We ran HSE06 at r2SCAN's lattice on As on Ge's site next to interstitial H in rutile GeO2 in P42/mnm (charge 0, C1 symmetry) and found that its length of the defect's H-O bond is 0.976 Å and its d(H···O) from the defect H to the closest acceptor it faces is 1.921 Å.